First-principles data

Cu3AsS4 (space group #215), Na atom occupying an As lattice site, 1/4 substitution by GGA-PBEsol -> energy of substitution -0.37 eV
Ru5Rh2Al7 (space group #10), Cu atom occupying a Ru lattice site (site 2 of 3), 1/10 substitution by LDA (remark: doubtful: it includes the strain energy of another functional's geometry) -> energy of substitution 0.17 eV
L12 Pt3Sn (space group #221), Re atom occupying a Sn lattice site, 1/8 substitution by PET-OMat-S (machine-learned potential) -> energy of substitution 2.11 eV
HfTiSe4 (space group #10), Ta atom occupying a Ti lattice site, 1/4 substitution by rVV10 -> energy of substitution 1.10 eV
Sr2TiRuO6 (space group #225), Ba atom occupying a Sr lattice site, 1/8 substitution by PET-OMat-S (machine-learned potential) -> energy of substitution 0.37 eV
Mg12In3Ga (space group P4/mmm), Au substituting for Mg (site 4 of 5), 1 in 48 by optB88-vdW (remark: doubtful: it includes the strain energy of another functional's geometry) -> energy of substitution -0.81 eV
IrAlF6 (space group R-3), Ru substituting for Ir, 1 in 4 by HSE06 -> energy of substitution -1.44 eV
Zr4PtGa (space group #97), Hf atom occupying a Zr lattice site, 1/16 substitution by r2SCAN+SOC (remark: doubtful: it includes the strain energy of another functional's geometry) -> energy of substitution 0.09 eV
SrAuSi (space group #187), Pb atom occupying a Si lattice site, 1/8 substitution by TM (remark: doubtful: it includes the strain energy of another functional's geometry) -> energy of substitution 0.45 eV
LaRhPdGa2 (space group #119), Ge atom occupying a Ga lattice site, 1/10 substitution by HSE06 -> energy of substitution -0.17 eV
Mg15Sb (space group #187), Ag atom occupying a Mg lattice site (site 2 of 5), 1/45 substitution by PET-OMat-S (machine-learned potential) -> energy of substitution -0.41 eV
In2Al5Sb7 (space group #119), Cd atom occupying an Al lattice site (site 3 of 3), 1/10 substitution by optB88-vdW -> energy of substitution 0.92 eV